Simulation summary

ScTiIrNi in F-43m by r2SCAN -> lattice constant a 6.235 Å